Relaxed structures from a DFT study of the surface groups on hydroxylated monoclinic HfO2(001), with 7.6 bridging OH per nm²

They can include metastable forms, forms that only their symmetry keeps from distorting, and reference structures, such as a clean host or a free molecule. Many lattices were held, and may come from another functional. Learned potentials proposed many of the starting structures, and made any amorphous part.

A slab (16 H, 32 Hf and 72 O atoms), relaxed in HSE06-D3(BJ) with the first 36 atoms held:
120
Lattice="10.179 0 0 0 10.3684 0 0 0 21" pbc="T T F"
H 8.379 7.145 4.75
H 3.292 1.962 4.75
H 8.381 1.962 4.751
H 3.289 7.146 4.75
O 3.831 1.323 5.223
O 8.92 1.323 5.223
O 3.829 6.508 5.222
O 8.919 6.507 5.222
H 0.565 0.193 5.391
H 5.654 0.192 5.391
H 0.564 5.377 5.39
H 5.653 5.374 5.393
O 4.339 3.886 5.525
O 9.429 3.885 5.525
O 4.34 9.069 5.524
O 9.429 9.069 5.524
O 1.188 0.791 5.85
O 6.277 0.791 5.849
O 1.187 5.975 5.849
O 6.276 5.973 5.85
Hf 2.993 4.966 6.441
Hf 8.083 4.966 6.441
Hf 2.994 10.15 6.441
Hf 8.083 10.15 6.441
Hf 5.069 2.405 6.675
Hf 10.159 2.406 6.674
Hf 5.069 7.59 6.674
Hf 10.158 7.59 6.674
O 1.733 3.438 6.968
O 6.823 3.437 6.968
O 1.733 8.621 6.968
O 6.823 8.621 6.968
O 3.591 1.225 7.779
O 8.681 1.225 7.779
O 3.591 6.409 7.778
O 8.681 6.409 7.778
O 4.021 3.891 8.048
O 9.111 3.891 8.048
O 4.021 9.075 8.048
O 9.111 9.075 8.048
O 0.806 1.649 8.567
O 5.896 1.649 8.567
O 0.806 6.833 8.566
O 5.895 6.833 8.567
Hf 2.45 2.778 8.932
Hf 7.54 2.778 8.932
Hf 2.45 7.962 8.932
Hf 7.539 7.962 8.932
Hf 4.689 0.224 9.388
Hf 9.778 0.224 9.388
Hf 4.689 5.408 9.388
Hf 9.778 5.408 9.388
O 1.282 4.264 9.672
O 6.371 4.264 9.672
O 1.282 9.448 9.672
O 6.371 9.448 9.672
O 3.122 1.334 10.321
O 8.212 1.333 10.32
O 3.122 6.518 10.32
O 8.212 6.518 10.32
O 3.596 3.847 10.591
O 8.686 3.847 10.591
O 3.596 9.031 10.591
O 8.686 9.031 10.591
O 0.346 0.912 11.244
O 5.436 0.913 11.244
O 0.346 6.097 11.244
O 5.436 6.097 11.244
Hf 2.035 4.955 11.525
Hf 7.124 4.955 11.525
Hf 2.035 10.139 11.525
Hf 7.125 10.139 11.525
Hf 4.27 2.407 11.98
Hf 9.359 2.407 11.98
Hf 4.27 7.591 11.979
Hf 9.359 7.591 11.979
O 0.835 3.518 12.326
O 5.925 3.519 12.326
O 0.835 8.703 12.326
O 5.925 8.703 12.326
O 2.697 1.288 12.869
O 7.787 1.288 12.869
O 2.697 6.472 12.869
O 7.787 6.472 12.869
O 3.14 3.955 13.137
O 8.229 3.955 13.137
O 3.14 9.139 13.137
O 8.229 9.139 13.137
O 4.979 1.765 13.954
O 10.069 1.765 13.954
O 4.979 6.949 13.953
O 10.069 6.949 13.953
Hf 1.649 2.776 14.227
Hf 6.739 2.776 14.227
Hf 1.649 7.96 14.227
Hf 6.739 7.96 14.227
Hf 3.714 0.235 14.479
Hf 8.804 0.235 14.479
Hf 3.714 5.419 14.479
Hf 8.804 5.419 14.478
O 0.44 4.403 15.021
O 5.53 4.403 15.021
O 0.44 9.587 15.021
O 5.53 9.588 15.021
O 2.386 1.327 15.402
O 7.475 1.327 15.402
O 2.386 6.511 15.402
O 7.475 6.511 15.402
H 1.058 4.987 15.495
H 6.147 4.987 15.497
H 1.058 10.171 15.496
H 6.147 10.171 15.496
O 2.864 3.884 15.681
O 7.953 3.884 15.681
O 2.864 9.068 15.681
O 7.954 9.068 15.681
H 3.383 3.239 16.161
H 8.473 3.239 16.161
H 3.383 8.423 16.161
H 8.473 8.423 16.161
